Calculated properties

Task: estimate the r²SCAN+D3(BJ)-ATM result for a Sb substitutional on Se (Sb_Se) in a sheet of Sn2S3Se (1/6 substitution) (remark: doubtful).
Answer: E_vac − E_VBM 6.3 eV

Q: What does r²SCAN+rVV10 give for a S substitutional on Cl (S_Cl) in a sheet of CoO8Cl2 (1/6 substitution) (remark: doubtful)?
A: The E_vac − E_VBM is 7.7 eV.